DFT results

| Crystal | Space group | Functional | Result |
|---|---|---|---|
| Cs3Sc2NpTe6 | C2/m | r2SCAN+rVV10 shifted to the HSE06 gap | refractive index n for 589 nm light polarised normal to (001) 2.72; n (λ = 589 nm, E at 9° to a) 3.17; principal refractive index at 589 nm (9° from b) 3.37 |
| IrNi2Sc3 | P4/mmm | r2SCAN | plasma frequency 5.28 eV; Fermi velocity vF (rms) 5.67 ×10⁵ m/s; electrical resistivity times electron MFP 10.6 ×10⁻¹⁶ Ω m²; ωp,min 4.71 eV; ħω_p (max) 6.26 eV; ρλ product along the best axis 8.22 ×10⁻¹⁶ Ω m² |
| NbZr2Ca3N6 | C2/m | r2SCAN | magnitude of the Nb quadrupole coupling constant 2.29 MHz; position of the highest-frequency peak in the niobium NQR spectrum 0.370 MHz |
| Na5CoO2Te | P4/mmm | HSE06 | theoretical Eg^dir 2.57 eV; theoretical E_gap with SO coupling 2.53 eV |
| BiRuSb | P2_1/c | r2SCAN shifted to the HSE06 gap | refractive index n along [100] at λ = 589 nm 4.73; RI at 589 nm (along b) 5.20; refractive index n for 589 nm light polarised normal to (001) 5.58 |
| PdBaIO6 | C2 | HSE06 | theoretical energy band gap 2.36 eV |
| ZnY5Si2 | I4/mcm | r2SCAN | width of the energy range where the principal components of Re ε differ in sign 0.00 eV; ⟨ε2^inter⟩ (800–2500 nm) 37 |
| GaNi2Y2 | C2/c | r2SCAN | unscreened intraband plasma energy 2.87 eV; minimum principal-axis bare plasma energy ħω_p,min 2.51 eV; lowest bulk plasmon energy 13.93 eV; localised surface plasmon Q factor (−ε1/ε2) for 633 nm light 0.21; solar absorptivity of the opaque material 40 %; visible light transmittance of a 10 nm film 27 % |
| Ag3Br2Cl2 | P-1 | r2SCAN+rVV10 | magnitude of the Cl quadrupole coupling constant 21.3 MHz; position of the highest-frequency peak in the chlorine NQR spectrum 10.7 MHz |
| Pt6Mg8Sb | R-3 | r2SCAN | plasma frequency 4.11 eV; Fermi velocity vF (rms) 5.52 ×10⁵ m/s; electrical resistivity times electron MFP 17.1 ×10⁻¹⁶ Ω m²; ωp,min 3.42 eV; ħω_p (max) 4.42 eV; ρλ product along the best axis 15.0 ×10⁻¹⁶ Ω m² |
| HfCu2TeSe2 | C2/m | r2SCAN | average Bader charge of Cu 0.27 e; average Bader charge of Hf 1.90 e; average Bader charge of Te -0.68 e; average Bader charge of Se -0.88 e |
| TaSr2N3 | Cmc2_1 | r2SCAN | stiffness coefficient c11 140 GPa; stiffness coefficient c12 84.0 GPa; stiffness coefficient c13 63.5 GPa; stiffness coefficient c22 147 GPa; stiffness coefficient c23 74.0 GPa; stiffness coefficient c33 105 GPa |